Calculated properties

Task: estimate the transition-state theory on r2SCAN+rVV10 (no better than guessing on published processes) result for the initial uptake of tetrakis(dimethylamido)hafnium after the inhibitor acetylacetone (enol) (100 Pa; a full layer wherever it stays) on TiN(111) with a full O layer on the sites of the next N layer and one third of the O terminated by H, versus amorphous HfO$_{2}$ (6.7 OH/nm²) (precursor partial pressure 10 Pa) (remark: this method missed its lab check on sticking probabilities; first steps on ideal surfaces, not a film's selectivity; one patch of a glass that a learned potential made; the limits are for a further step that takes 1 s or no time; this approach missed its lab check on selectivity; uptake on HfO2 may be too low; uptake on oxidised TiN is rough).
Answer: lower bound on log₁₀(r_TiN,ox/r_HfO$_{2}$) for oxidized TiN at 150 °C 14.0, lower bound on log₁₀(r_TiN,ox/r_HfO$_{2}$) for oxidized TiN at 250 °C 13.3, lower bound on log₁₀(r_TiN,ox/r_HfO$_{2}$) for oxidized TiN at 350 °C 12.8, upper end of the estimated range of log10 of the oxidized TiN to HfO$_{2}$ uptake rate ratio at 150 °C 20.8, upper end of the estimated range of log10 of the oxidized TiN to HfO$_{2}$ uptake rate ratio at 250 °C 21.5 and upper end of the estimated range of log10 of the oxidized TiN to HfO$_{2}$ uptake rate ratio at 350 °C 21.6